Within PBEsol, Al-site Zn at the [1-10] symmetric tilt Σ3 (111) grain boundary in CsCl-type IrAl (one solute atom per 0.62 nm²) (remark: not checked against measurements) is found to have a segregation energy from a substitutional site in bulk IrAl (negative if bound) (most stable site) of 0.29 eV.